Computed values

According to r2SCAN+rVV10, the band of the O-H stretch of hydrogen-bonded OH bonded to Hf and Si (one mode per cell) at the reacting site after the step O-H* + HfCl4 → O-HfCl3* + HCl on 4H-SiC(0001), with one OH on each top Si atom (1.0 nm² cell) (remark: an idealized termination; the product may have lower forms; rough for a hydrogen-bonded group) has a band position with Morse anharmonic correction of 3300 cm-1.

According to r2SCAN+rVV10, the band of the O-H stretch of weakly hydrogen-bonded OH bonded to Hf and Si (one mode per cell) at the reacting site before the step O-H* + (O)2HfCl2* → (O)3HfCl* + HCl (earlier: HfCl4 binds at O-H and loses Cl as HCl, then the grafted group loses Cl as HCl to another O-H) on amorphous SiO2 with a surface OH density of 4.1 nm⁻² (1.5 nm² cell) (remark: such values missed their lab check in r2SCAN+rVV10; one small patch, and a learned potential made the glass; rough for a hydrogen-bonded group) has a band position with Morse anharmonic correction of 3447 cm-1.

At the r2SCAN+rVV10 level, the band of the N-H stretch of hydrogen-bonded NH bonded to two Si (one mode per cell) at the reacting site after the step N-H* + SiMe3(NMe2) → N-SiMe3* + HNMe2 on β-Si3N4(10-10) (NH2: 4.5 nm⁻², NH: 4.5 nm⁻²) (1.3 nm² cell) (remark: such values missed their lab check in r2SCAN+rVV10; the product may have lower forms; rough for a hydrogen-bonded group) shows a band position with Morse anharmonic correction of 3180 cm-1.

According to r2SCAN+rVV10, the band of the O-H stretch of hydrogen-bonded OH bonded to two Hf (one mode per cell) at the reacting site after the step N-H* + SiMe3(NMe2) → N-SiMe3* + HNMe2 on aminated m-HfO2(001) carrying 3.8 μ2-NH2 and 3.8 μ2-OH per nm² (1.1 nm² cell) (remark: such values missed their lab check in r2SCAN+rVV10; the product may have lower forms; rough for a hydrogen-bonded group) has a band position with Morse anharmonic correction of 2674 cm-1.